When an O atom (bonded to 1 In, 1 Ga and 1 Zn; 2.83 Å from the defect) (the higher in coupling of 2 such) at an O vacancy holding two H (charge 0; as two H on metals; the missing O was bonded to 3 In and 1 Ga; nearest metals Ga at 1.9 Å, In at 2.3 Å, In at 2.4 Å, In at 2.8 Å and In at 3.6 Å) in low-density a-InGaZnO4 (ρ = 5.53 g/cm³) is calculated with LAK on r2SCAN geometries (remark: such values missed their lab check; a learned potential made the glass; includes a lasting rearrangement of the glass; the sign means little, as η is near 1), the C_Q (e²qQ/h) of ¹⁷O is 3.78 MHz.